Calculated properties

Crystal; Space group; Method; Static refractive index n(0); ε_∞; RI at 589 nm; Double refraction at long wavelengths; Refractive-index anisotropy at 589 nm; Abbe number V_d
triclinic C26H20Eu2N4O18; P-1; r2SCAN+rVV10 shifted to the HSE06 gap; 1.75; 3.05; 1.80; 0.311; 0.335; 11